[r2SCAN] Cu2CdSiSe4 in P-42m: volume = 22.5 Å³ per atom
[r²SCAN+rVV10] Ca1 In2 P2 in P63/mmc, No. 194: lattice thermal conductivity κ_a at 300 K from r2SCAN BTE calculations = 6.91 W/mK, component of the lattice thermal conductivity tensor along b at 300 K (DFT-r2SCAN, BTE) = 6.91 W/mK, κ_L along c at 300 K (r2SCAN-BTE) = 5.99 W/mK, phonon mean-free-path at a normalised accumulated thermal conductivity of 0.5 at 300 K (Peierls–Boltzmann equation, r²SCAN) = 96.7 nm, average lattice thermal conductivity κ_L at 300 K without isotope scattering (Boltzmann transport equation, r2SCAN) = 6.63 W/mK, r2SCAN BTE 4ph share of heat-carrying phonon scattering at T = 300 K = 5.5 %
[r2SCAN] Ag5Zn4 in I4/mmm, (301) surface: surface energy σ = 0.93 J m⁻²
[r2SCAN] Al1 N3 Ti2 V2 in P63/mmc, No. 194, (10-10) surface: work function = 3.47 eV
[HSE06] spinel ZnCo2S4: calculated min. direct gap = 2.49 eV
[rev-vdW-DF2] Bi1 Ge1 La1 in Cmcm, No. 63: net spin moment = 0.00 μB per atom
[r²SCAN+rVV10] ordered In0.5Ga0.5Bi in I-42d, No. 122, (100) surface: surface energy σ = 0.55 J m⁻²
[r2SCAN] Mo1 N2 Ti1 in Pmmn, No. 59 (remark: without scattering by electrons; metallic, and in good metals electrons carry most of the heat; the lattice part leaves out scattering by electrons, so may be too high): electronic thermal conductivity κ_e at 300 K estimated using the Wiedemann-Franz law = 28.00 W/mK, lattice thermal conductivity κ_a at 300 K from r2SCAN BTE calculations = 65.85 W/mK, component of the lattice thermal conductivity tensor along b at 300 K (DFT-r2SCAN, BTE) = 54.20 W/mK, κ_L along c at 300 K (r2SCAN-BTE) = 42.65 W/mK, average lattice thermal conductivity κ_L at 300 K without isotope scattering (Boltzmann transport equation, r2SCAN) = 65.73 W/mK, lattice thermal conductivity along the most conductive direction at 300 K (BTE, r2SCAN) = 65.85 W/mK
[HSE06] Ba3 O9 Sc4 in R-3, No. 148: calculated band gap = 5.20 eV
[phonons alone in r²SCAN, at 300 K] MoP in P-6m2: electron MFP at 300 K (r²SCAN, incl. SOC correction if any) = 10.7 nm, phonon-limited electrical resistivity at 300 K (r2SCAN, including any spin-orbit correction) = 11.12 uOhm cm
[r2SCAN] Sc6RuTe2 in P-62m: net spin moment = 0.00 μB per atom
[r2SCAN] magnesium dodecaboride (MgB12) in Fm-3m, No. 225: shear modulus μ = 178 GPa, Young's modulus E = 416 GPa